HSE06 predicts that VMoTaO6 (P-421m) (remark: doubtful: it includes the strain energy of another functional's geometry) has a formation energy of -2.4 eV per atom.

LDA predicts that ZnAu₂Pt (P4mm, No. 99) (remark: doubtful: it includes the strain energy of another functional's geometry) has a formation energy of -0.2 eV per atom.

PBEsol gives a neutral indium-on-zinc antisite in InZn₄Ag (F4̄3m, No. 216) (supercell size: 24 atoms) (remark: doubtful) a density of states within about 0.4 eV of the Fermi level of 0.339 states/eV per atom.

r2SCAN gives a neutral gallium vacancy in GaRh₆Cr (P4/mmm, No. 123) (supercell size: 32 atoms) a density of states within about 0.4 eV of the Fermi level of 1.002 states/eV per atom, a spin polarisation near the Fermi level of 20.95 %, a net spin moment of the cell of 4.931 μB and a largest spin moment on one atom of 2.571 μB.

r2SCAN gives the (101̄0) surface of InAu₃Mg₄ (R3̄m, No. 166) (t_film = 5.4 Å) (remark: doubtful: the cells may differ in a second way, such as a distortion that only some of them made, so their differences needn't come from the stated change) a surface energy of 0.8 J/m².

PBEsol predicts that the (110) surface of Fe4Co3PtNi2 (P4mm) (6.0 Å film) has a density of states within about 0.2 eV of the Fermi level of 0.870 states/eV per atom and a largest spin moment on one atom of 2.930 μB.

rev-vdW-DF2 predicts that a neutral platinum vacancy in PtRh (I4₁/amd, No. 141) (32-atom simulation cell, Pt-rich chemical potentials) (remark: doubtful: it includes the strain energy of another functional's geometry) has a formation energy of 1.5 eV.

HSE06 predicts that Ti₈N₃O (C2/m, No. 12) has a density of states within about 0.4 eV of the Fermi level of 0.478 states/eV per atom.